r2SCAN+rVV10 predicts that a surface W atom (bonded to 10 W, and to N and Ta of the adsorbate; 0.1 Å above the adsorbate-free surface's top heavy atom) beside reacted Ta(NMe2)5 (split into C8H24N4Ta (on W) and C2H6N (on W)) on pristine tungsten (110) substrate (0.88 nm⁻² coverage) (remark: other products may be lower) has a min. W-W bond distance of 2.72 Å, a W-W bond length (max) of 3.26 Å, a surface–adsorbate W–N bond length of 2.26 Å and a surface–adsorbate W–Ta bond length of 2.87 Å.
LAK on r2SCAN geometries gives a Zn atom (bonded to 4 O; 3.81 Å from the defect) at an O vacancy holding one H (charge +1; as H on metal; the missing O was bonded to 1 In and 3 Ga; nearest metals Ga at 2.0 Å, Ga at 2.3 Å, Ga at 2.4 Å, In at 2.5 Å and Ga at 3.7 Å) in InGaZnO4 with an amorphous structure (remark: such values missed their lab check; a learned potential made the glass) a zinc-67 quadrupolar coupling C_Q of -22.0 MHz.
ωB97M-V//ωB97X-D3(BJ) gives the gas-phase dissociation MoCp2F2⁻ (rearranged) → MoCp2F + F⁻ (remark: not checked against measurements) a ΔE of dissociation at 0 K of 1.70 eV.
RPBE//rev-vdW-DF2 predicts that *CHCC → *CCC + *H on TaSi2(10-12) (Si-terminated) (remark: the surface itself rearranges) has an activation energy from the adsorbed reactant of 1.32 eV.
harmonic transition-state theory on rev-vdW-DF2 predicts that the MoF6 + B → MoF5 + BF reaction with all species adsorbed on Mo(111) (remark: this method missed its lab check on barriers; the path may rise further; only an estimate, as no saddle converged) has a log₁₀(k_1/s⁻¹), forward step, per site with θ = 1 for each adsorbed reactant, T = 200 °C of 6.6, a log₁₀(k_1/s⁻¹), forward step, per site with θ = 1 for each adsorbed reactant, T = 300 °C of 7.4, a log₁₀(k_1/s⁻¹), forward step, per site with θ = 1 for each adsorbed reactant, T = 400 °C of 7.9 and a log10 of the reverse rate coefficient in s⁻¹ per surface site at 300 °C, for unit coverages of the reacting species of -10.0.
DD-r2SCAN + one-dimensional multiphonon theory with HSE06 coupling gives Bi on Si's site next to a vacancy of Si in diamond cubic Si in Fd-3m (net spin 2 μB at charge +1 and 1 μB at charge 0) (remark: the spin is unsure; may be a broken-symmetry spin state; such values missed their lab check badly, and real capture can be far faster) a hole capture cross-section σ_p at 300 K via direct multiphonon emission, defect charge q = 0 before capture of 1.2e-15 cm².
DFT (r2SCAN) predicts that a substitutional nitrogen impurity (N_O) in amorphous In-Ga-Zn-O of composition In:Ga:Zn = 3:1:2 (charge -1, as a nitride ion, with N bonded to Ga at 1.84 Å, In at 2.12 Å, Zn at 2.12 Å, In at 2.27 Å) (remark: a learned potential made the glass) has a highest harmonic frequency from a partial Hessian of the defect atoms only of 733 cm-1 and a net atomic charge of that N from Bader analysis of -1.53 e.
RPBE gives zinc on the Al sublattice at the Σ3 (112)[1-10] symmetric tilt grain boundary in NiAl with the CsCl structure (with 1.24 solute atoms per square nanometre) (remark: not checked against measurements) an energy of segregation from the same kind of site in bulk NiAl to the most stable site (negative if bound) of -0.17 eV.
CCSD(T)//PBE0-D3(BJ) gives the gas-phase reaction As(OMe)3 → As(OMe)2 + OMe (remark: not checked against measurements) a BDE_298 of 328.6 kJ mol⁻¹.
r2SCAN ΔSCF predicts that a Zn atom (neighbours O at 1.93, 2.00, 2.00, 2.10 and 2.28 Å; nearest metal In at 3.02 Å) in amorphous multicomponent oxide with In, Ga and Zn cations in a mole ratio of 2:1:1 (non-defective cell, melt-quench realization 3) (remark: not checked against measurements; a learned potential made the glass) has a zinc 2p core-level binding energy minus its mean value in the film without defects of -0.23 eV.
r2SCAN+rVV10 predicts that monoclinic (P21/c) HfO2 with Sc on 12.5% of the cation sites and compensating vacancies on 3.12% of the O sites (stress-free, one quasi-random Hf28Sc4O62 cell) has a mean static relative permittivity at constant strain of 16.8, a smallest principal value of ε_r^S (static) of 14.4, an intermediate principal component of the static permittivity tensor (clamped) of 17.5 and a largest principal static relative permittivity ε^S of 18.4.
ωB97M-V//ωB97X-D3(BJ) predicts that the gas-phase dissociation TiF4(OMe2) → TiF4 + Me2O (remark: not checked against measurements) has a bond dissociation energy (BDE) at 0 K of 0.64 eV.